First-principles data

1. PtCu2Si (space group Immm, #71): hybrid DFT (HSE06) computed band gap 0.00 eV
2. saltonseaite (MnNaK3Cl6): hybrid DFT (HSE06) computed band gap 5.50 eV
3. Rb2SrPuBr8 (space group P2/m): hybrid DFT (HSE06) computed band gap 1.62 eV
4. URbOS2 (space group P2_1/m, #11): hybrid DFT (HSE06) computed band gap 3.01 eV
5. NpBa3Li2O6 (space group C2/m, #12): hybrid DFT (HSE06) computed band gap 0.08 eV
6. BaCu3S3 (space group Pm-3n): hybrid DFT (HSE06) computed band gap 0.00 eV
7. NpCsO4 (space group P4/mmm, #123): DFT (r2SCAN) computed band gap 1.01 eV
8. Pd3Sn2S2 (space group I213): DFT (r2SCAN) computed band gap 0.00 eV
9. PrLa3K4S8 (space group R-3m, #166): r2SCAN+rVV10 (remark: 4f levels left out) computed band gap 2.82 eV
10. BiSrBa2O5 (space group Cmc2_1, #36): hybrid DFT (HSE06) computed band gap 0.00 eV
11. CuYSbO (space group P4/nmm, #129): hybrid DFT (HSE06) computed band gap 0.00 eV
12. C17H17BrO3 (space group P-1, #2): hybrid DFT (HSE06) computed band gap 4.58 eV
13. Cs2H3AsSeO8 (space group P-1): hybrid DFT (HSE06) computed band gap 6.08 eV
14. Ba3Sn2O7 (space group I4/mmm): hybrid DFT (HSE06) computed band gap 3.54 eV
15. CoFeP4 (space group P2/m, #10): hybrid DFT (HSE06) computed band gap 0.00 eV
16. ScPt2Ga7 (space group I4/mmm): DFT (r2SCAN) computed band gap 0.00 eV
17. Sn2AgTeSe2 (space group Cmc2_1, #36): hybrid DFT (HSE06) computed band gap 0.00 eV
18. AmFr2F8 (space group I4/mmm, #139): hybrid DFT (HSE06) computed band gap 2.42 eV
19. PuP2S6 (space group P4_2/m, #84): r2SCAN+rVV10 computed band gap 0.67 eV
20. FePt5Ag2 (space group I4/mmm): hybrid DFT (HSE06) computed band gap 0.00 eV
21. layered perovskite NiK2F4: hybrid DFT (HSE06) computed band gap 6.34 eV
22. As2P (space group C2/m, #12): hybrid DFT (HSE06) computed band gap 1.48 eV
23. UPaCs2Se4 (space group P2/m, #10): hybrid DFT (HSE06) computed band gap 0.00 eV
24. CrMn2NaCl8 (space group P2/m, #10): r2SCAN+U computed band gap 1.45 eV
25. Ag2SiS3 (space group Cmc2_1, #36): hybrid DFT (HSE06) computed band gap 2.36 eV
26. Rh3YSi2 (space group Imma, #74): DFT (r2SCAN) computed band gap 0.00 eV
27. PuHo3Tl4S8 (space group R-3m, #166): hybrid DFT (HSE06) (remark: 4f levels left out) computed band gap 2.05 eV
28. MnCaN3 (space group Cmcm, #63): hybrid DFT (HSE06) computed band gap 0.00 eV
29. In2Co4SrGe4 (space group I-42m, #121): hybrid DFT (HSE06) computed band gap 0.44 eV
30. V2PmCs3O8 (space group P-3m1, #164): DFT (r2SCAN) (remark: 4f levels left out) computed band gap 3.79 eV
31. AlCuAc2O6 (space group P4/mmm, #123): hybrid DFT (HSE06) computed band gap 1.94 eV
32. CuAgPO4 (space group I-4, #82): hybrid DFT (HSE06) computed band gap 2.69 eV